DFT results

formula, theory, remark, log10 of the rate constant for desorption in s⁻¹ at 200 °C, log10 of the rate constant for desorption in s⁻¹ at 300 °C, log10 of the rate constant for desorption in s⁻¹ at 400 °C
MoCl4 adsorbed on the Mo (321) facet, detailed balance with unit sticking on rev-vdW-DF2, "this method missed its lab check on binding energies; some starts fell apart, so it may be short-lived", -44.8, -33.9, -26.3